{"compound": "monoclinic Zr₂Mg", "space_group": "C2/m", "method": "DFT (LDA)", "density of states within about 0.2 eV of the Fermi level [states/eV per atom]": 0.741, "mean Fermi velocity [10⁵ m/s]": 3.657}
{"compound": "monoclinic Cd₅Mg₃Te₈", "space_group": "Pm", "system": "neutral vacancy on the magnesium sublattice (site 2 of 3), 32-atom cell, from the pure elements", "method": "TM", "remark": "doubtful: it includes the strain energy of another functional's geometry", "formation energy [eV]": 3.59}
{"compound": "tetragonal PtVNb₁₄", "space_group": "P4/mmm", "system": "molybdenum on the niobium site (site 1 of 5), 1 in 28", "method": "r²SCAN+SOC", "substitution energy [eV]": -0.24}
{"compound": "cubic TaTi₃N", "space_group": "Pm3̄m", "system": "carbon on the nitrogen site, 1 in 8", "method": "r²SCAN-L", "density of states within about 0.4 eV of the Fermi level [states/eV per atom]": 0.671}
{"compound": "(010) orthorhombic SnAuScS₂Se surface", "space_group": "Cmcm", "system": "7.0 Å film", "method": "DFT-r2SCAN", "ionization potential [eV]": 5.53}
{"compound": "chalcopyrite InAgS₂", "space_group": "I4̄2d", "system": "yttrium on the silver site, 1 in 8", "method": "DFT-r2SCAN", "substitution energy [eV]": -1.56}
{"compound": "rutile-type RuO₂", "system": "cadmium on the ruthenium site, 25% Cd", "method": "DFT-PBEsol", "remark": "doubtful: the average over energy may be far from the value at the Fermi level itself, and can even change the other way", "density of states within about 0.4 eV of the Fermi level [states/eV per atom]": 0.620}
{"compound": "Ta3WMo8", "space_group": "Immm", "method": "EAM (force field)", "lowest optical phonon at the zone centre (negative if imaginary) [cm⁻¹]": 104.7}
{"compound": "trigonal Ti₂HfTe₆", "space_group": "P3̄1m", "method": "r²SCAN+D3(BJ)", "density of states within about 0.2 eV of the Fermi level [states/eV per atom]": 0.399}
{"compound": "trigonal Hf₂S₃Se", "space_group": "P3̄m1", "system": "ultrathin sheet, 2 layers", "method": "r²SCAN+D3(BJ)", "ionization potential [eV]": 6.40}
{"compound": "monoclinic AlGa₄As₅", "space_group": "Cm", "method": "DFT-r2SCAN", "shortest distance between two atoms [Å]": 2.451}
{"compound": "trigonal Sb₄TeSe₃Br₄", "space_group": "P3m1", "method": "rVV10", "elastic constant C33 [GPa]": 32.29, "elastic constant C44 [GPa]": 12.23, "highest zone-centre vibration of the computed cell [cm⁻¹]": 194.6, "energy of mixing from SbTeBr and SbSeBr in the P3m1 structure [meV/atom]": 2.836, "Poisson's ratio (Hill average)": 0.283}
{"compound": "orthorhombic Cu₂SiSe₃", "space_group": "Imm2", "method": "DFT-HSE06", "density of states within about 0.4 eV of the Fermi level [states/eV per atom]": 0.024}
{"compound": "orthorhombic SnNb₂C", "space_group": "Cmcm", "method": "DFT-r2SCAN", "volume [Å³/atom]": 15.9}
{"compound": "Mo2SnS6", "space_group": "P3m1", "system": "neutral Sn-on-S antisite (site 4 of 6), 36-atom cell, from the pure elements", "method": "r²SCAN+rVV10", "formation energy [eV]": 3.07}
{"compound": "(010) monoclinic Sn₂SrCs₂Se₄ surface", "space_group": "C2/m", "system": "4.2 Å film", "method": "DFT-PBEsol", "remark": "doubtful: the cells may differ in a second way, such as a distortion that only some of them made, so their differences needn't come from the stated change", "ionization potential [eV]": 4.31}